Computed values

Task: estimate the DD-RSH-CAM result for a K_Ge center in rutile GeO2 (#136) (remark: a charge may not be stable).
Answer: emission width at 300 K (hole capture at charge -2) 0.76 eV

Task: estimate the DD-RSH-CAM result for Nb on Al's site in alpha-AlF3 (R-3c).
Answer: emission width at 300 K (hole capture at charge 0) 0.90 eV

Q: What does hybrid DFT (HSE06) give for a Pd_Te center in α-TeO2 (#92)?
A: The emission width at 300 K (electron capture at charge -1) is 0.67 eV.

Q: What does hybrid DFT (HSE06) give for a Pt_Sc center in cubic Sc2O3 (24d Wyckoff site with 6 oxygen neighbors, average site–O distance 2.12 Å) (remark: a charge may not be stable)?
A: The emission width at 300 K (hole capture at charge -1) is 0.65 eV.

Task: estimate the DD-RSH-CAM result for a N_i center in luzonite Ga0.75Al0.25As (#215) (ordered alloy) (remark: a lower state may be missing; this method missed its lab check on levels).
Answer: emission width at 300 K (electron capture at charge 0) 0.40 eV

Q: What does DD-RSH-CAM give for Ti on In's site in InAl3P4 (P-43m) (an ordered alloy) (remark: this method missed its lab check on levels)?
A: The emission width at 300 K (electron capture at charge +1) is 0.30 eV.

Q: What does hybrid DFT (HSE06) give for Ge on As's site in InAl3As4 (P-43m) (an ordered alloy) (remark: not checked against measurements)?
A: The emission width at 300 K (electron capture at charge 0) is 0.30 eV.

Task: estimate the DD-RSH-CAM result for a Gd_Zn center in ZnTe (remark: this method missed its lab check on levels).
Answer: emission width at 300 K (hole capture at charge 0) 0.31 eV

Q: What does hybrid DFT (HSE06) give for Br on N's site in BN (F-43m)?
A: The emission width at 300 K (hole capture at charge +1) is 0.81 eV.

Q: What does hybrid DFT (HSE06) give for a Zr_Zn center in ordered ZnSe0.25S0.75 (#215) (ordered alloy)?
A: The emission width at 300 K (hole capture at charge +1) is 0.36 eV.

Q: What does hybrid DFT (HSE06) give for Cu on Al's site in InAlP2 (P-4m2) (remark: this method missed its lab check on levels)?
A: The emission width at 300 K (electron capture at charge -1) is 0.22 eV.

Task: estimate the hybrid DFT (HSE06) result for vanadium (V, which isn't a vacancy) on Zn's site in zinc-blende ZnS (F-43m) (remark: this method missed its lab check on levels).
Answer: emission width at 300 K (hole capture at charge 0) 0.39 eV

Task: estimate the hybrid DFT (HSE06) result for a Li_Ga center in ordered Ga0.75Al0.25P (#215) (ordered alloy) (remark: may be too deep).
Answer: emission width at 300 K (electron capture at charge -1) 0.35 eV

Q: What does hybrid DFT (HSE06) give for a Pt_Zn center in ordered Mg0.5Zn0.5Se (#115) (ordered alloy)?
A: The emission width at 300 K (hole capture at charge -1) is 0.52 eV.

Task: estimate the DD-RSH-CAM result for a Ta_i center in ordered AlSb0.5As0.5 (#115) (ordered alloy) (remark: a lower state may be missing; this method missed its lab check on levels).
Answer: emission width at 300 K (hole capture at charge +1) 0.22 eV

Task: estimate the hybrid DFT (HSE06) result for a Ni_i center in zinc-blende CdS (remark: a lower state may be missing; this method missed its lab check on levels).
Answer: emission width at 300 K (electron capture at charge +2) 0.39 eV

Task: estimate the DD-RSH-CAM result for a Pb_Ga center in ordered Ga0.125Al0.875N (#8) (ordered alloy) (remark: a charge may not be stable; this method missed its lab check on levels).
Answer: emission width at 300 K (hole capture at charge 0) 0.64 eV

Q: What does DD-RSH-CAM give for Ag on Ga's site in GaAl3P4 (P-43m) (an ordered alloy)?
A: The emission width at 300 K (electron capture at charge -1) is 0.24 eV.

Q: What does hybrid DFT (HSE06) give for a C_Ga center in ordered Ga0.875Al0.125As (#216) (chemically ordered alloy, 4a site, 4 As neighbors, mean bond length 2.46 Å) (remark: a charge may not be stable; this method missed its lab check on levels)?
A: The emission width at 300 K (hole capture at charge 0) is 0.18 eV.

Q: What does hybrid DFT (HSE06) give for a Cu_In center in InP (remark: this method missed its lab check on levels)?
A: The emission width at 300 K (electron capture at charge -1) is 0.21 eV.

Q: What does DD-RSH-CAM give for Pd on Ta's site in B-Ta2O5 (C2/c) (remark: a charge may not be stable)?
A: The emission width at 300 K (electron capture at charge -1) is 0.83 eV.

Task: estimate the DD-RSH-CAM result for a Bi_Y center in YAG (Y3Al5O12) (remark: a charge may not be stable).
Answer: emission width at 300 K (electron capture at charge +1) 0.72 eV

Task: estimate the DD-RSH-CAM result for Nb on Dy's site in Dy2O3 (Ia-3) (on the 8a site with 6 O neighbours at a mean 2.28 Å).
Answer: emission width at 300 K (hole capture at charge +1) 0.73 eV

Task: estimate the hybrid DFT (HSE06) result for a Bi_B center in Al7BN8 (#8) (ordered alloy).
Answer: emission width at 300 K (electron capture at charge +1) 0.60 eV

Task: estimate the hybrid DFT (HSE06) result for a Pt_Ti center in rhombohedral BaTiO3 (#160) (remark: a charge may not be stable).
Answer: emission width at 300 K (hole capture at charge -1) 0.79 eV

Task: estimate the hybrid DFT (HSE06) result for a Na_Cd center in ordered Mg0.75Cd0.25Te (#215) (ordered alloy) (remark: not converged with the cell's size; a lower state may be missing; a charge may not be stable; not checked against measurements).
Answer: emission width at 300 K (electron capture at charge 0) 0.35 eV

Task: estimate the hybrid DFT (HSE06) result for an Ir_Li center in rhombohedral LiNbO3 (#161).
Answer: emission width at 300 K (electron capture at charge +3) 0.65 eV

Q: What does DD-RSH-CAM give for an Ir_Ti center in ordered PbZr0.5Ti0.5O3 (#160)?
A: The emission width at 300 K (electron capture at charge 0) is 0.63 eV.

Task: estimate the DD-RSH-CAM result for a Nb_Zn center in ordered Mg0.5Zn0.5O (#26) (ordered alloy).
Answer: emission width at 300 K (hole capture at charge +2) 0.84 eV

Task: estimate the DD-RSH-CAM result for Ta on Cd's site in zinc-blende CdTe (F-43m).
Answer: emission width at 300 K (electron capture at charge +2) 0.25 eV

Q: What does DD-RSH-CAM give for a Bi_Zn center in ZnSe (remark: a lower state may be missing)?
A: The emission width at 300 K (hole capture at charge 0) is 0.40 eV.

Q: What does hybrid DFT (HSE06) give for a Nb_Al center in ordered In0.75Al0.25As (#215) (ordered alloy)?
A: The emission width at 300 K (electron capture at charge +1) is 0.19 eV.